K2 Se3 Te1 in Cc, monoclinic by HISS -> calculated E$_{g}$ 2.90 eV